When V_C close to the interface between nitrided SiO<sub>2</sub> and the polar faces of 4H-SiC (1.3 Å into the 4H-SiC from interface 1, the Si face, (0001), of 4H-SiC against nitrided SiO2, at a site bonded to 4 Si) is calculated with r²SCAN (remark: one site in one model; the defect moves or rebonds away from this site; the same calculation in HSE06 missed its lab check), the position of the +2/+1 charge transition level relative to the valence-band maximum of 4H-SiC is 1.17 eV and the position of the +1/0 charge transition level relative to the valence-band maximum of 4H-SiC is 1.57 eV.